Computed values

At the PBEsol level, Ba2ZrRuO6 [P4/mmm] shows a V/N of 13.6 Å^3/atom.
According to PET-OMat-S+D3(BJ) (machine-learned potential), Cd2HgS3 [I-4m2] (+2% biaxial strain in the (001) plane) has a V/N of 25.6 Å^3/atom.
According to r²SCAN, HgVSbO4 [P4322] has a maximum spin magnetic moment on a single atom of 0.000 μ_B.
According to GFN1-xTB (tight binding), Ga3PAs2 [Imm2] has a bulk modulus B0 of 61 GPa.
At the HSE06@PBE level, CdZn2S2Se [P3m1] (-1.2% equibiaxial strain in (0001)) shows a calculated band-gap energy of 1.58 eV.
According to PBEsol+U, Sc3PO7 [R3m] has a calculated band-gap energy of 4.61 eV.
At the LAK level, MnP-type FeAs [Pnma] (-1.5% biaxial strain in the (100) plane) (remark: doubtful) shows a density of electronic states g(E) within roughly 0.2 eV on either side of the Fermi level of 0.063 states/eV per atom.
According to HSE06@PBE, beta-sodium gallate has a calculated band-gap energy of 4.63 eV.
At the r²SCAN level, HfTi3N4 [C2/m] shows an a-axis lattice constant of 10.10 Å, a lattice parameter b of 3.056 Å, a cell parameter along the c axis of 5.313 Å, a mass per unit volume of 7.778 g/cc, a mean nearest-neighbour (NN) spacing of 2.119 Å and a β (conventional cell) of 99.87 degrees.
At the PBEsol level, Y2GaAlO6 [Cm] shows a V/N of 12.0 Å^3/atom.
According to HSE06, ZnTiCO [R3m] has a calculated minimum direct band gap of 1.913 eV.
At the PBEsol level, Sr2ZrTiO6 [I4/m] (+1.5% (100) biaxial strain, out-of-plane dimension fixed) shows a mean in-plane normal stress in the tension-positive convention of 5.806 GPa.
At the AM05 level, strontium hafnium sulfide (SrHfS3) [P4mm] (remark: doubtful: it includes the strain energy of another functional's geometry) shows a formation energy of -1.64 eV atom⁻¹.
According to PBEsol, CaAl2ZrO6 [P4/mmm] (lattice parameters set to SrAl2ZrO6 values) has an effective mass of electrons of 0.60 m_e.
At the PET-MAD-S 1.6 (machine-learned potential) level, BaHg2Si2Se7 [Pc] shows a bulk modulus B0 of 12 GPa.
According to PBE, TiTaAl2 [I4/mmm] has an a-axis lattice constant of 3.998 Å, a cell parameter along the c axis of 8.213 Å, a mass per unit volume of 7.155 g/cc and a mean nearest-neighbour (NN) spacing of 2.827 Å.
At the r²SCAN+rVV10 level, Mg2Ge3O8 [P63mc] shows a calculated minimum direct band gap of 3.128 eV.
At the r²SCAN level, Cu3In [Pm-3m] shows a density of electronic states g(E) within roughly 0.2 eV on either side of the Fermi level of 0.274 states/eV per atom and an average vF of 12.24 10⁵ m/s.
At the vdW-DF-C09 level, tantalum disulfide (TaS2) [R-3m] (-1% equibiaxial strain in (0001)) shows a calculated band-gap energy of 0.00 eV.
According to PBE, cubic lead hafnate [Pm-3m] (Pmmm prior to relaxation) has a structural energy difference relative to the Pm-3m form of 0.00 meV/atom.
According to PBE+D3(BJ), Al4PSb3 [P-4m2] (applied [001]–[110] shear of +1.5%) has a calculated minimum direct band gap of 0.786 eV.
At the r²SCAN level, WZrSiGe [Pmm2] (on the lattice of WTiSiGe) shows a mean nearest-neighbour (NN) spacing of 2.593 Å and an average nearest-neighbor distance at the 12-coordinate Zr site of 2.820 Å.
According to GLLB-SC, Cs2HfI6 [Fm-3m] (remark: doubtful) has an effective mass of electrons of 1.18 m_e.
According to PBEsol, TiVSi4 [Amm2] (+2.4% equibiaxial strain in (010)) (remark: doubtful) has a strain energy per atom of 12.07 meV/atom.